First-principles data

crystal  symmetry  system  functional  remark  energy of the true interstitial relative to the lowest-energy configuration, in which it occupies a host site [eV]
titanium monocarbide (TiC)  No. 225  diffusion of interstitial Ta  PBEsol on r²SCAN geometries  not checked against measurements  2.90